| compound | space group | theory | electron effective mass [mₑ] |
|---|---|---|---|
| BiRuO4 | C2/c, No. 15 | r2SCAN | 1.10 |
| SrAl2S4 (strontium thioaluminate) | Fddd, No. 70 | r2SCAN | 0.77 |
| K2Pt(SH)6 | P-3, No. 147 | r2SCAN+rVV10 | 1.20 |
| NaTlMoBr6 | P-31c | r2SCAN+U+rVV10 | 27.00 |
| EuBiV2O8 | I-4m2, No. 119 | r2SCAN | 44.00 |
| Na4Zr5O12 | P-3m1, No. 164 | r2SCAN | 0.80 |
| Mn2FeI6 | C2/m | r2SCAN+U+rVV10 | 9.20 |
| Mg31ZnO32 | Pm-3m, No. 221 | r2SCAN | 0.38 |
| Na2B2S5 | Pnma, No. 62 | r2SCAN | 2.00 |
| YSnO2N | P6_3cm, No. 185 | r2SCAN | 0.37 |
| ScAuGe | F-43m, No. 216 | r2SCAN | 0.64 |
| InPaSe3 | Cmcm, No. 63 | r2SCAN+rVV10 | 12.00 |
| KMg2ReN4 | Pmn2_1, No. 31 | r2SCAN | 2.00 |
| Na3LiTh2S6 | C2/m | r2SCAN | 0.99 |
| Ba2P2TeO9 | P-1, No. 2 | r2SCAN | 1.80 |
| Cs5USe5 | C2/m, No. 12 | r2SCAN+rVV10 | 4.50 |